Computed values

At the GGA-PBE level, TiSn3S8 (R-3m) shows an E_form of -0.6 eV atom⁻¹.
According to PBE0, triclinic ordered InAs0.25P0.75 (No. 1) (Cm ordered phase, 42% dissimilar pairs) has a calculated VBM–CBM gap of 1.7 eV.
According to PET-OMAD-S (machine-learned potential), tetragonal HfNbO4 (No. 141) ((100) plane strained biaxially by +1.5%) has a volume per atom of 11 Å3/atom.
At the PW91 level, rhombohedral Rb4PtPdF12 (No. 166) (under an applied pressure of 6 GPa) shows a volume per atom of 15 Å3/atom.
At the r2SCAN+rVV10 level, monoclinic ordered Sn0.1Ge0.6Si0.3 (No. 8) shows an effective mass of electrons of 0.19 m0.
At the r²SCAN level, trigonal HfTiNbN3 (No. 156) shows a density of states within about 0.4 eV of the Fermi energy of 0.400 states/eV per atom.
According to GGA-PBE, BaSrV2O6 (Fm-3m) (remark: doubtful: it includes the strain energy of another functional's geometry) has an E_form of -2.8 eV atom⁻¹.
According to SevenNet-0 (machine-learned potential), trigonal SbAlPAs (No. 156) has a volume per atom of 27 Å3/atom.